## SrGeO3 (space group C2/c, No. 15)
r²SCAN results
max. polar LO freq.: 888 cm-1